Calculated properties

According to r²SCAN+SOC, La6AsP3Se2 (C2) has an energy of formation of -2.05 eV/atom.
At the DFT (PBEsol) level, Zr3TiBi2P2 (P3m1) shows an energy of formation of -1.01 eV/atom.